With r2SCAN0, we obtain for tetragonal CdMoTeO6 (No. 113) (at the r2SCAN+rVV10 geometry) a computed bandgap energy of 5.27 eV. Experiment gives it a band gap of 3.59 eV (tetragonal).